According to HSE06, the LuBiO4 (010) surface in C2/c (t_film = 16.4 Å) has an ionization potential of 8.29 eV. According to LDA, the PdAsS (001) surface in P2_13 (t_film = 11.8 Å) has an ionization potential of 5.28 eV.